1. LaAgOSe (space group #129), (101) slab, film 11.2 angstroms in thickness: LDA (remark: doubtful: it includes the strain energy of another functional's geometry) surface formation energy 0.9 J/m2
2. rubidium cadmium tin telluride Rb2CdSnTe4 (space group #121), (100) slab, film 4.4 angstroms in thickness: GGA-PBEsol surface formation energy 0.2 J/m2
3. Mn2Ga2Si (space group P-3m1), (10-10) surface, 10.4 Å film: HSE (remark: doubtful: it includes the strain energy of another functional's geometry) surface formation energy 0.9 J/m2
4. intermetallic RuRhCoAl (space group #156), (11-20) slab, film 4.1 angstroms in thickness: PET-OMat-S (machine-learned potential) surface formation energy 2.2 J/m2